Relaxed structures from a DFT study of the ligand transfer F* + BCl3 → Cl* + BFCl2, which hands Cl to a top Ga atom (originally bonded to 5 F; already with 1 Cl in place of as many F) on GaF3(01-12) at its fivefold site

They can include metastable forms and reference structures, such as a clean host or a free molecule. Learned potentials proposed many of the starting structures, and made any amorphous part.

A slab (BCl4F143Ga48), relaxed in r2SCAN+rVV10 with the first 56 atoms held:
196
Lattice="14.2072 0 0 0.9766 14.1736 0 0 0 27.5" pbc="T T F"
F 6.819 0.623 6
F 13.922 0.623 6
F 3.511 4.167 6.001
F 10.614 4.166 6
F 7.306 7.71 6
F 14.411 7.71 6
F 3.999 11.253 6
F 11.103 11.253 6
F 2.131 0.551 7.268
F 9.235 0.551 7.268
F 4.355 1.89 7.332
F 11.459 1.89 7.331
F 5.927 4.095 7.269
F 13.031 4.095 7.268
F 1.047 5.433 7.332
F 8.151 5.433 7.331
F 2.62 7.638 7.269
F 9.723 7.638 7.268
F 4.843 8.977 7.332
F 11.947 8.977 7.331
F 6.415 11.182 7.269
F 13.519 11.181 7.269
F 1.536 12.52 7.332
F 8.639 12.52 7.331
Ga 0.254 0.226 7.605
Ga 7.357 0.226 7.605
Ga 4.05 3.77 7.606
Ga 11.153 3.77 7.605
Ga 0.742 7.313 7.606
Ga 7.846 7.313 7.605
Ga 4.538 10.857 7.605
Ga 11.642 10.857 7.605
Ga 3.792 0.278 8.02
Ga 10.896 0.278 8.02
Ga 0.484 3.821 8.02
Ga 7.588 3.821 8.02
Ga 4.28 7.365 8.02
Ga 11.384 7.365 8.02
Ga 0.973 10.908 8.02
Ga 8.076 10.908 8.02
F 7.137 2.047 8.249
F 14.241 2.047 8.249
F 2.252 3.317 8.225
F 9.355 3.317 8.225
F 3.829 5.591 8.25
F 10.933 5.591 8.249
F 6.048 6.86 8.226
F 13.151 6.86 8.225
F 7.626 9.134 8.249
F 14.729 9.134 8.25
F 2.74 10.403 8.225
F 9.844 10.403 8.225
F 4.318 12.678 8.249
F 11.421 12.678 8.249
F 6.536 13.947 8.225
F 13.639 13.947 8.225
F 4.586 3.431 9.452
F 11.673 3.441 9.463
F 1.237 7.012 9.486
F 8.371 6.992 9.472
F 5.068 10.533 9.457
F 12.123 10.566 9.515
F 1.752 14.079 9.462
F 8.851 14.08 9.468
F 3.416 0.876 9.71
F 10.517 0.865 9.714
F 7.223 4.422 9.713
F 14.312 4.42 9.707
F 3.924 7.988 9.698
F 11 7.973 9.702
F 7.719 11.513 9.712
F 14.807 11.501 9.709
F 12.863 0.893 10.848
F 2.468 4.413 10.834
F 4.844 5.773 10.84
F 11.911 5.779 10.847
F 2.952 11.513 10.843
F 5.76 0.884 10.862
F 1.015 2.244 10.863
F 8.117 2.244 10.876
F 9.57 4.434 10.868
F 6.278 7.971 10.863
F 13.369 7.973 10.896
F 1.525 9.315 10.919
F 8.607 9.325 10.888
F 10.059 11.524 10.945
F 5.289 12.867 10.881
F 12.391 12.863 10.945
Ga 0.457 0.471 11.213
Ga 7.565 0.467 11.22
Ga 4.273 4.006 11.191
Ga 11.374 4.007 11.216
Ga 8.073 7.55 11.232
Ga 4.747 11.089 11.206
Ga 0.967 7.55 11.281
Ga 11.859 11.088 11.327
Ga 4.524 7.545 11.449
Ga 11.62 7.552 11.443
Ga 4.017 0.467 11.48
Ga 11.123 0.473 11.485
Ga 0.724 4.013 11.469
Ga 7.829 4.014 11.484
Ga 1.205 11.103 11.473
Ga 8.303 11.106 11.482
F 2.736 7.051 11.745
F 2.207 0.059 11.827
F 9.309 0.062 11.838
F 3.738 2.3 11.833
F 10.827 2.309 11.834
F 6.019 3.593 11.825
F 13.119 3.593 11.829
F 0.416 5.824 11.841
F 7.536 5.841 11.849
F 9.817 7.133 11.844
F 4.247 9.372 11.831
F 13.625 10.641 11.825
F 6.493 10.674 11.809
F 0.901 12.939 11.818
F 7.997 12.937 11.841
F 11.309 9.35 11.861
F 0.097 1.141 12.973
F 7.184 1.12 12.984
F 3.908 4.648 12.954
F 11.014 4.663 12.992
F 7.733 8.18 13.03
F 4.366 11.692 12.991
F 0.639 8.101 13.074
F 11.567 11.621 13.134
F 4.534 0.093 13.237
F 11.681 0.174 13.231
F 1.282 3.693 13.226
F 8.386 3.678 13.243
F 12.136 7.129 13.2
F 5.138 7.213 13.19
F 8.791 10.749 13.238
F 1.763 10.819 13.216
F 3.031 8.25 13.983
F 9.564 1.073 14.416
F 4.875 2.389 14.395
F 11.979 2.466 14.448
F 6.294 4.503 14.44
F 13.407 4.611 14.437
F 6.695 11.62 14.386
F 13.843 11.7 14.418
F 2.029 13.131 14.398
F 2.474 1.049 14.472
F 1.643 6.013 14.476
F 8.551 6.005 14.495
F 12.35 9.433 14.451
F 9.107 13.081 14.465
Ga 4.492 4.166 14.616
Ga 0.66 0.742 14.668
Ga 7.776 0.703 14.665
Ga 11.614 4.249 14.668
Ga 4.907 11.353 14.696
Ga 1.365 7.835 14.817
Ga 8.185 7.78 14.756
F 10.069 8.018 14.765
F 5.259 9.515 14.794
Ga 12.086 11.282 14.949
Ga 4.589 7.725 14.98
Ga 11.97 7.703 14.993
Ga 4.274 0.672 15.092
Ga 11.366 0.702 15.078
Ga 8.084 4.199 15.104
Ga 1.013 4.267 15.073
Ga 8.502 11.326 15.073
Ga 1.408 11.402 15.05
F 4.373 5.856 15.333
F 0.957 9.565 15.342
F 10.299 10.853 15.32
F 6.129 0.248 15.361
F 13.231 0.282 15.375
F 0.516 2.421 15.418
F 2.859 3.765 15.353
F 9.959 3.859 15.376
F 6.46 7.403 15.441
F 13.797 7.377 15.385
F 8.026 9.459 15.445
F 3.263 10.931 15.376
F 11.81 13.089 15.388
F 7.632 2.365 15.463
F 11.504 5.932 15.487
F 4.793 13.015 15.476
F 3.959 1.297 16.685
F 11.018 1.343 16.661
F 0.656 4.827 16.682
F 7.726 4.793 16.703
Cl 3.059 7.908 16.678
F 8.033 11.887 16.654
F 1.185 12.038 16.66
F 11.739 8.187 16.835
Cl 12.681 10.767 17.133
B 11.67 9.208 17.906
Cl 9.971 9.64 18.19
Cl 12.651 8.667 19.28

A slab (BCl4F143Ga48), relaxed in r2SCAN+rVV10 with the first 56 atoms held:
196
Lattice="14.2072 0 0 0.9766 14.1736 0 0 0 27.5" pbc="T T F"
F 6.819 0.623 6
F 13.922 0.623 6
F 3.511 4.167 6.001
F 10.614 4.166 6
F 7.306 7.71 6
F 14.411 7.71 6
F 3.999 11.253 6
F 11.103 11.253 6
F 2.131 0.551 7.268
F 9.235 0.551 7.268
F 4.355 1.89 7.332
F 11.459 1.89 7.331
F 5.927 4.095 7.269
F 13.031 4.095 7.268
F 1.047 5.433 7.332
F 8.151 5.433 7.331
F 2.62 7.638 7.269
F 9.723 7.638 7.268
F 4.843 8.977 7.332
F 11.947 8.977 7.331
F 6.415 11.182 7.269
F 13.519 11.181 7.269
F 1.536 12.52 7.332
F 8.639 12.52 7.331
Ga 0.254 0.226 7.605
Ga 7.357 0.226 7.605
Ga 4.05 3.77 7.606
Ga 11.153 3.77 7.605
Ga 0.742 7.313 7.606
Ga 7.846 7.313 7.605
Ga 4.538 10.857 7.605
Ga 11.642 10.857 7.605
Ga 3.792 0.278 8.02
Ga 10.896 0.278 8.02
Ga 0.484 3.821 8.02
Ga 7.588 3.821 8.02
Ga 4.28 7.365 8.02
Ga 11.384 7.365 8.02
Ga 0.973 10.908 8.02
Ga 8.076 10.908 8.02
F 7.137 2.047 8.249
F 14.241 2.047 8.249
F 2.252 3.317 8.225
F 9.355 3.317 8.225
F 3.829 5.591 8.25
F 10.933 5.591 8.249
F 6.048 6.86 8.226
F 13.151 6.86 8.225
F 7.626 9.134 8.249
F 14.729 9.134 8.25
F 2.74 10.403 8.225
F 9.844 10.403 8.225
F 4.318 12.678 8.249
F 11.421 12.678 8.249
F 6.536 13.947 8.225
F 13.639 13.947 8.225
F 4.585 3.431 9.453
F 11.671 3.44 9.464
F 1.236 7.014 9.487
F 8.372 6.989 9.469
F 5.07 10.533 9.458
F 12.124 10.567 9.515
F 1.753 14.081 9.462
F 8.85 14.079 9.469
F 3.418 0.875 9.711
F 10.517 0.865 9.715
F 7.223 4.419 9.714
F 14.311 4.42 9.707
F 3.92 7.989 9.697
F 10.995 7.977 9.698
F 7.723 11.509 9.715
F 14.808 11.503 9.709
F 12.864 0.895 10.847
F 2.467 4.414 10.837
F 4.841 5.773 10.839
F 11.907 5.779 10.838
F 2.956 11.514 10.845
F 5.762 0.882 10.866
F 1.015 2.247 10.864
F 8.116 2.241 10.88
F 9.568 4.433 10.869
F 6.274 7.968 10.854
F 13.369 7.977 10.888
F 1.525 9.317 10.921
F 8.608 9.324 10.889
F 10.06 11.523 10.947
F 5.292 12.867 10.881
F 12.392 12.863 10.945
Ga 0.458 0.474 11.212
Ga 7.567 0.464 11.222
Ga 4.271 4.006 11.192
Ga 11.373 4.007 11.216
Ga 8.069 7.549 11.226
Ga 4.751 11.088 11.207
Ga 0.964 7.553 11.283
Ga 11.861 11.088 11.327
Ga 4.521 7.545 11.447
Ga 11.618 7.552 11.434
Ga 4.018 0.467 11.481
Ga 11.125 0.474 11.484
Ga 0.723 4.016 11.47
Ga 7.828 4.012 11.487
Ga 1.207 11.106 11.472
Ga 8.307 11.102 11.489
F 2.732 7.053 11.744
F 2.208 0.061 11.827
F 9.311 0.06 11.838
F 3.739 2.299 11.834
F 10.827 2.309 11.835
F 6.018 3.594 11.827
F 13.117 3.597 11.831
F 0.413 5.827 11.84
F 7.535 5.84 11.849
F 9.815 7.132 11.836
F 4.25 9.373 11.831
F 13.626 10.643 11.825
F 6.497 10.674 11.816
F 0.901 12.942 11.815
F 8.002 12.933 11.848
F 11.309 9.35 11.857
F 0.1 1.147 12.972
F 7.188 1.111 12.989
F 3.906 4.647 12.955
F 11.011 4.666 12.993
F 7.708 8.184 13.017
F 4.381 11.693 12.994
F 0.633 8.102 13.079
F 11.56 11.625 13.133
F 4.535 0.093 13.238
F 11.687 0.179 13.23
F 1.276 3.702 13.231
F 8.383 3.675 13.247
F 12.163 7.119 13.177
F 5.13 7.21 13.187
F 8.799 10.741 13.25
F 1.772 10.819 13.211
F 3.023 8.248 13.986
F 9.567 1.069 14.414
F 4.875 2.388 14.394
F 6.29 4.501 14.447
F 13.4 4.621 14.449
F 12.368 9.445 14.406
F 6.71 11.602 14.417
F 13.855 11.717 14.397
F 2.039 13.138 14.373
F 2.479 1.054 14.481
F 11.974 2.474 14.455
F 1.62 6.022 14.489
F 8.544 5.996 14.503
F 9.118 13.068 14.48
Ga 4.488 4.165 14.618
F 10.065 8.012 14.628
Ga 0.664 0.744 14.666
Ga 7.783 0.692 14.668
Ga 11.608 4.26 14.672
Ga 8.182 7.774 14.731
Ga 4.916 11.351 14.701
Ga 1.354 7.845 14.829
F 5.259 9.51 14.794
Ga 12.102 11.281 14.939
Ga 4.582 7.724 14.978
Ga 11.958 7.72 14.953
Ga 1.416 11.415 15.04
Ga 4.279 0.671 15.093
Ga 11.37 0.702 15.077
Ga 8.079 4.191 15.11
Ga 1.007 4.27 15.081
Ga 8.526 11.309 15.089
F 4.366 5.857 15.334
F 0.959 9.582 15.34
F 6.134 0.237 15.36
F 13.235 0.283 15.372
F 0.514 2.422 15.416
F 2.855 3.768 15.355
F 9.957 3.865 15.385
F 6.457 7.403 15.427
F 13.772 7.41 15.405
F 10.323 10.833 15.357
F 3.268 10.932 15.372
F 11.817 13.086 15.381
F 7.635 2.355 15.465
F 11.491 5.955 15.476
F 8.068 9.432 15.475
F 4.8 13.015 15.476
F 1.213 12.077 16.643
F 3.977 1.303 16.687
F 11.017 1.334 16.662
F 0.653 4.824 16.692
F 7.723 4.782 16.711
Cl 3.046 7.909 16.679
F 11.517 8.338 16.714
F 8.076 11.858 16.679
Cl 12.765 10.785 17.102
B 11.906 9.145 17.892
Cl 10.424 9.627 18.737
Cl 13.195 8.31 18.785

A slab (Cl2F142Ga48), relaxed in r2SCAN+rVV10 with the first 56 atoms held:
192
Lattice="14.2072 0 0 0.9766 14.1736 0 0 0 27.5" pbc="T T F"
F 6.819 0.623 6
F 13.922 0.623 6
F 3.511 4.167 6.001
F 10.614 4.166 6
F 7.306 7.71 6
F 14.411 7.71 6
F 3.999 11.253 6
F 11.103 11.253 6
F 2.131 0.551 7.268
F 9.235 0.551 7.268
F 4.355 1.89 7.332
F 11.459 1.89 7.331
F 5.927 4.095 7.269
F 13.031 4.095 7.268
F 1.047 5.433 7.332
F 8.151 5.433 7.331
F 2.62 7.638 7.269
F 9.723 7.638 7.268
F 4.843 8.977 7.332
F 11.947 8.977 7.331
F 6.415 11.182 7.269
F 13.519 11.181 7.269
F 1.536 12.52 7.332
F 8.639 12.52 7.331
Ga 0.254 0.226 7.605
Ga 7.357 0.226 7.605
Ga 4.05 3.77 7.606
Ga 11.153 3.77 7.605
Ga 0.742 7.313 7.606
Ga 7.846 7.313 7.605
Ga 4.538 10.857 7.605
Ga 11.642 10.857 7.605
Ga 3.792 0.278 8.02
Ga 10.896 0.278 8.02
Ga 0.484 3.821 8.02
Ga 7.588 3.821 8.02
Ga 4.28 7.365 8.02
Ga 11.384 7.365 8.02
Ga 0.973 10.908 8.02
Ga 8.076 10.908 8.02
F 7.137 2.047 8.249
F 14.241 2.047 8.249
F 2.252 3.317 8.225
F 9.355 3.317 8.225
F 3.829 5.591 8.25
F 10.933 5.591 8.249
F 6.048 6.86 8.226
F 13.151 6.86 8.225
F 7.626 9.134 8.249
F 14.729 9.134 8.25
F 2.74 10.403 8.225
F 9.844 10.403 8.225
F 4.318 12.678 8.249
F 11.421 12.678 8.249
F 6.536 13.947 8.225
F 13.639 13.947 8.225
F 4.572 3.448 9.466
F 11.675 3.447 9.465
F 1.264 6.99 9.465
F 8.368 6.99 9.465
F 5.06 10.534 9.465
F 12.163 10.533 9.465
F 1.753 14.077 9.465
F 8.855 14.077 9.466
F 3.422 0.877 9.711
F 10.524 0.878 9.711
F 7.218 4.42 9.711
F 14.328 4.413 9.716
F 3.915 7.957 9.716
F 11.014 7.965 9.71
F 7.705 11.508 9.711
F 14.807 11.508 9.71
F 5.771 0.884 10.862
F 12.874 0.884 10.858
F 1.019 2.241 10.883
F 8.12 2.24 10.876
F 2.464 4.427 10.868
F 9.568 4.427 10.861
F 4.815 5.785 10.881
F 11.916 5.784 10.874
F 6.259 7.971 10.866
F 13.364 7.973 10.862
F 1.503 9.328 10.872
F 8.609 9.328 10.871
F 2.951 11.516 10.86
F 10.055 11.515 10.86
F 5.301 12.871 10.873
F 12.403 12.871 10.874
Ga 0.471 0.466 11.217
Ga 7.575 0.465 11.22
Ga 4.268 4.009 11.219
Ga 11.373 4.008 11.218
Ga 0.961 7.551 11.218
Ga 8.063 7.552 11.217
Ga 4.755 11.095 11.218
Ga 11.858 11.095 11.218
Ga 4.029 0.469 11.481
Ga 11.132 0.47 11.479
Ga 0.724 4.013 11.497
Ga 7.826 4.014 11.481
Ga 4.518 7.556 11.495
Ga 11.621 7.557 11.479
Ga 1.208 11.1 11.478
Ga 8.312 11.1 11.48
F 2.22 0.048 11.826
F 9.323 0.048 11.825
F 3.737 2.298 11.84
F 10.839 2.298 11.84
F 6.017 3.592 11.827
F 13.118 3.591 11.827
F 0.424 5.845 11.84
F 7.532 5.842 11.84
F 2.706 7.137 11.83
F 9.812 7.136 11.823
F 4.219 9.388 11.838
F 11.326 9.386 11.839
F 6.504 10.679 11.826
F 13.606 10.68 11.826
F 0.914 12.929 11.837
F 8.019 12.928 11.84
F 0.1 1.097 12.985
F 7.209 1.099 12.99
F 3.904 4.644 12.987
F 11.006 4.641 12.988
F 0.598 8.189 12.989
F 7.701 8.191 12.983
F 4.392 11.734 12.986
F 11.491 11.73 12.988
F 4.57 0.125 13.235
F 11.671 0.126 13.234
F 8.367 3.671 13.235
F 12.16 7.216 13.233
F 1.742 10.754 13.233
F 8.852 10.759 13.235
F 1.252 3.685 13.255
F 5.044 7.225 13.254
F 2.48 1.007 14.447
F 9.583 1.016 14.442
F 13.382 4.56 14.439
F 10.075 8.114 14.435
F 4.862 2.43 14.471
F 11.965 2.431 14.48
F 6.281 4.557 14.453
F 1.543 5.979 14.484
F 8.671 5.977 14.466
F 2.972 8.102 14.463
F 5.342 9.52 14.459
F 12.449 9.523 14.483
F 6.766 11.645 14.451
F 13.864 11.648 14.451
F 2.035 13.06 14.464
F 9.141 13.065 14.478
Ga 0.677 0.681 14.672
Ga 7.784 0.691 14.68
Ga 4.479 4.227 14.672
Ga 11.581 4.229 14.678
Ga 1.167 7.78 14.68
Ga 8.277 7.773 14.669
Ga 4.965 11.319 14.675
Ga 12.062 11.319 14.678
Ga 4.282 0.67 15.094
Ga 11.383 0.668 15.093
Ga 0.963 4.223 15.148
Ga 8.084 4.218 15.094
Ga 4.77 7.77 15.145
Ga 11.866 7.758 15.092
Ga 1.456 11.303 15.091
Ga 8.566 11.298 15.095
F 6.633 7.305 15.347
F 6.138 0.242 15.374
F 13.237 0.232 15.368
F 0.518 2.351 15.424
F 7.63 2.368 15.434
F 2.831 3.773 15.358
F 9.938 3.778 15.373
F 4.316 5.9 15.43
F 11.421 5.905 15.429
F 13.721 7.34 15.362
F 8.11 9.445 15.432
F 1.01 9.453 15.44
F 3.312 10.877 15.353
F 10.419 10.863 15.37
F 4.809 12.991 15.437
F 11.903 12.992 15.433
F 3.917 1.237 16.697
F 11.008 1.225 16.697
F 7.735 4.8 16.695
F 11.492 8.298 16.702
F 1.112 11.87 16.699
F 8.211 11.859 16.703
Cl 0.533 4.841 17.146
Cl 4.401 8.43 17.143
